Calculated properties

Formula & Space group & Case & Functional & Remark & Result & experiment \\
\hline
C54 TiSi2 & Fddd & at 1.5 GPa & LDA & - & DOS within ~0.2 eV of E$_{F}$ 0.358 states/eV per atom & - \\
Ba$_{2}$LaTaO$_{6}$ & Pmm2 & - & HSE06@PBE & - & computed VBM–CBM gap 4.52 eV & - \\
Ca$_{2}$Si$_{2}$AsP$_{2}$Br$_{3}$ & Cm & - & GGA-PBEsol & - & E$_{form}$ -0.71 eV/atom & - \\
LiAgGa$_{2}$S$_{4}$ & I$\bar{4}$2m & (001) in-plane biaxial strain of +2.4%, no out-of-plane cell relaxation & HSE06@PBE & - & computed VBM–CBM gap 2.35 eV & - \\
germanium dioxide & C222$_{1}$ & - & PBE0@PBE & - & computed minimum direct band gap 6.268 eV & GeO2 (rutile, P42/mnm): band gap 4.6 eV \\
ordered ZnTe$_{0.75}$Se$_{0.25}$ & P$\bar{4}$3m & - & LDA+U & - & average electron effective mass 0.09 m₀ & - \\
TlSe-type thallium indium ditelluride & I4/mcm & ε$_{biax}$ = +1% in the (110) plane & LDA & - & strain-induced change in total energy 1.116 meV atom⁻¹; average of the two in-plane principal stresses (tension taken as positive) 0.608 GPa & - \\
PbZnSe$_{2}$ & - & sheet, biaxially strained in plane by +1.5% & PBE0@PBE & doubtful & electron affinity χ 4.68 eV & - \\
ordered In$_{0.5}$Ga$_{0.5}$S & - & sheet, biaxially strained in plane by +0.5% & GGA-PBEsol & - & lowest q = 0 optical phonon frequency ν$_{opt}$ (minus sign if imaginary) 53.79 cm^-1 & - \\
W$_{3}$Ge$_{2}$Si$_{4}$ & Fmm2 & - & GGA-PBEsol & - & average volume per atom 13.9 Å3/atom & - \\
pyrite-type platinum diphosphide & - & ε$_{biax}$ = +3% in the (001) plane & GGA-PBEsol & - & crystal density 8.805 g/cm³; nearest-neighbor distance averaged over all atoms 2.275 Å; min. P–1NN distance 2.214 Å; longest center-to-vertex distance in the P coordination polyhedron 2.448 Å; lattice strain Δd/d$_{0}$ of the (001) planes -0.993 % & unstrained PtP2 (Pa-3): density 9.01 g/cm³ (298 K) \\
PdPt3Si4 & I4mm & - & MACE-MPA-0 (machine-learned potential) & without LO-TO splitting & ω$_{max}$(Γ) 363 cm^-1 & - \\